FeNi3Rh2 (C2/m)
functional: DFT (r2SCAN)
incompressibility: 217 GPa

RbBeP (Pnma, #62)
functional: r2SCAN+rVV10
incompressibility: 31 GPa

CaCu₆Al₆ (Immm, #71)
functional: DFT (r2SCAN)
incompressibility: 113 GPa

Ba4O3 (P-43m)
functional: r2SCAN+rVV10
incompressibility: 35 GPa